pyrite-type RhO2 (110) surface, film 6.8 angstroms in thickness | r2SCAN meta-GGA | γ_surf: 1.93 J/m2
Au3InAl (P21/m), (010) surface, 4.3 Å film | DFT (PBEsol) | γ_surf: 0.92 J/m2
Y3CoAl3Sn2 (10-10) surface (P-62m, no. 189), film 18.6 angstroms in thickness | DFT-LDA (remark: doubtful: it includes the strain energy of another functional's geometry) | γ_surf: 1.26 J/m2
Sc4Au2CuGa (11-20) surface (R-3m, no. 166), film 7.0 angstroms in thickness | r2SCAN meta-GGA | γ_surf: 1.26 J/m2
PdAgO2 (100) surface (C2/m, no. 12), film 17.2 angstroms in thickness | MACE-MPA-0 (machine-learned potential) | γ_surf: 0.89 J/m2
RhNiCu2 (100) surface (I-4m2, no. 119), film 7.3 angstroms in thickness | r2SCAN meta-GGA (remark: doubtful) | γ_surf: 2.07 J/m2
ScZrRuGa (110) surface (P4mm, no. 99), film 11.5 angstroms in thickness | r2SCAN+SOC | γ_surf: 1.77 J/m2
O'3-NaNiO2 (100) surface (C2/m, no. 12), film 7.5 angstroms in thickness | DFT (PBEsol) | γ_surf: 0.98 J/m2